Computed values

Q: What does HSE06-D3(BJ)//r2SCAN+rVV10 give for the etch step (*O)3Si(OH) + H2O(g) → (*O)2Si(OH)2 + *OH (H2O breaking the Si-O back bond, with a neighbouring group of the surface as the proton's relay) on α-cristobalite SiO2(101) at a single-silanol coverage of 4.9 groups/nm² (simulation cell of 1.63 nm²) (remark: r2SCAN+rVV10 missed its lab check on barriers; a higher saddle may lie on the way; a lower path may exist)?
A: The activation barrier (from the adsorbed state) is 2.48 eV, the transition-state energy (relative to the separated reactants) is 1.76 eV and the reverse barrier is 1.15 eV.

Q: What does ωB97M-V//r2SCAN+rVV10 give for the reaction PH3(g) + Cl* → PH2* + HCl(g) (exchange with a surface group; the two bonds swap partners) at a surface Si atom that is rebonded to a step on chlorine-terminated Si(001)-2×1 surface with SB steps in the rebonded configuration (A = 4.73 nm² per surface cell) (remark: not checked against measurements; a higher saddle may lie on the way; the saddle covers only a later part of the step)?
A: The activation barrier (from the adsorbed state) is 1.23 eV, the transition-state energy (relative to the separated reactants) is 0.84 eV and the reverse barrier (from the adsorbed products) is 0.28 eV.

Task: estimate the HSE06-D3(BJ)//r2SCAN+rVV10 result for the reaction N-H* + Ru(dmbd)(CO)3 → N-Ru(CO)3(dmbd·H)* (Ru(dmbd)(CO)3 = tricarbonyl(2,3-dimethylbutadiene)ruthenium) on amorphous Si3N4 with 4.3×10¹⁴ cm⁻² NH2 and 4.3×10¹⁴ cm⁻² NH (A = 1.16 nm² per cell) (remark: r2SCAN+rVV10 missed its lab check on barriers; a lower path may exist; its edge-sharing tetrahedra may be unusually reactive; one patch of a glass that a learned potential made; the slab has a lower form).
Answer: activation barrier (from the adsorbed state) 1.95 eV and transition-state energy (relative to the separated reactants) 1.07 eV